{"compound": "PdPb2", "space_group": "I4/mcm", "system": "on the lattice of PdIn2", "method": "r2SCAN meta-GGA", "mean distance to the nearest neighbour [Å]": 2.846, "mean distance from the Pb site to its 15 nearest neighbours [Å]": 3.275}
{"compound": "AgCu2Sn", "space_group": "I-4m2", "system": "on the lattice of AgCu2Al", "method": "r2SCAN meta-GGA", "mean distance to the nearest neighbour [Å]": 2.642, "mean distance from the Sn site to its 12 nearest neighbours [Å]": 2.680}
{"compound": "ZrMo2AlN4", "space_group": "#156", "system": "on the lattice of WMo2AlN4", "method": "r2SCAN meta-GGA", "mean distance to the nearest neighbour [Å]": 1.910, "mean distance from the Zr site to its 4 nearest neighbours [Å]": 2.108}
{"compound": "CaMgAgY", "space_group": "#216", "system": "+3.6% uniaxial strain along [110], other dimensions held", "method": "r2SCAN meta-GGA", "mean distance to the nearest neighbour [Å]": 3.238, "shortest distance from Ag to its first shell of neighbours [Å]": 3.226, "longest distance from Ag to its first shell of neighbours [Å]": 3.341}
{"compound": "Li2MgCdBiSb", "space_group": "#25", "system": "+1.8% shear strain between [001] and [100]", "method": "HSE06 hybrid DFT", "mean distance to the nearest neighbour [Å]": 2.886, "shortest distance from Bi to its first shell of neighbours [Å]": 2.892, "longest distance from Bi to its first shell of neighbours [Å]": 2.968}
{"compound": "Y2InCu3", "space_group": "#99", "system": "on the lattice of Y2AgCu3", "method": "r2SCAN meta-GGA", "mean distance to the nearest neighbour [Å]": 2.710, "mean distance from the In site to its 14 nearest neighbours [Å]": 3.159}
{"compound": "silicon diselenide", "space_group": "#122", "system": "+3.6% biaxial strain in the (001) plane, other dimensions held", "method": "r2SCAN meta-GGA", "mean distance to the nearest neighbour [Å]": 2.301, "shortest distance from Se to its first shell of neighbours [Å]": 2.301, "longest distance from Se to its first shell of neighbours [Å]": 2.301}
{"compound": "selenium", "space_group": "#152", "system": "+2.25% shear strain between [11-20] and [0001]", "method": "rev-vdW-DF2", "remark": "doubtful", "mean distance to the nearest neighbour [Å]": 2.458, "shortest distance from Se to its first shell of neighbours [Å]": 2.457, "longest distance from Se to its first shell of neighbours [Å]": 2.460}
{"compound": "zinc-blende MgSe", "space_group": "F-43m", "system": "+3% biaxial strain in the (001) plane, other dimensions held", "method": "r2SCAN meta-GGA", "mean distance to the nearest neighbour [Å]": 2.627, "shortest distance from Se to its first shell of neighbours [Å]": 2.627, "longest distance from Se to its first shell of neighbours [Å]": 2.627}
{"compound": "silicon", "space_group": "#12", "system": "+4.5% biaxial strain in the (001) plane, other dimensions held", "method": "r2SCAN meta-GGA", "mean distance to the nearest neighbour [Å]": 2.386, "shortest distance from Si to its first shell of neighbours [Å]": 2.341, "longest distance from Si to its first shell of neighbours [Å]": 2.489}
{"compound": "YPdCd4", "space_group": "#216", "system": "on the lattice of YPdAu4", "method": "r2SCAN meta-GGA", "mean distance to the nearest neighbour [Å]": 2.873, "mean distance from the Cd site to its 6 nearest neighbours [Å]": 2.725}
{"compound": "ZnSnCl6", "space_group": "#148", "system": "on the lattice of CdSnCl6", "method": "r2SCAN meta-GGA", "mean distance to the nearest neighbour [Å]": 2.487, "mean distance from the Zn site to its 6 nearest neighbours [Å]": 2.511}
{"compound": "TaW2", "space_group": "Fd-3m", "system": "on the lattice of TaV2", "method": "r2SCAN meta-GGA", "mean distance to the nearest neighbour [Å]": 2.655, "mean distance from the W site to its 6 nearest neighbours [Å]": 2.510}
{"compound": "Ta3S2", "space_group": "#139", "system": "on the lattice of V3S2", "method": "r2SCAN+D3(BJ)", "mean distance to the nearest neighbour [Å]": 2.494, "mean distance from the Ta site to its first shell of neighbours [Å]": 2.805}
{"compound": "Al3P2As", "space_group": "#12", "system": "on the lattice of Ga3P2As", "method": "DFT (PBEsol)", "mean distance to the nearest neighbour [Å]": 2.319, "mean distance from the Al site to its 4 nearest neighbours [Å]": 2.425}
{"compound": "InB2P2Sb", "space_group": "#156", "system": "on the lattice of GaB2P2Sb", "method": "r2SCAN meta-GGA", "mean distance to the nearest neighbour [Å]": 2.106, "mean distance from the In site to its 4 nearest neighbours [Å]": 2.390}